When CdCl2-type CdBr2 is calculated with r²SCAN+rVV10, the energy separation between the two highest valence bands is 0.00 eV.
When CsBaSb (space group P63/mmc, #194) is calculated with r²SCAN+rVV10, the energy separation between the two highest valence bands is 0.80 eV.
We ran DFT (r2SCAN) on Bi3InO6 (space group R-3, #148) and found that its energy separation between the two highest valence bands is 0.00 eV.
When RbPdH (space group Cmcm, #63) is calculated with DFT (r2SCAN), the energy separation between the two highest valence bands is 0.14 eV.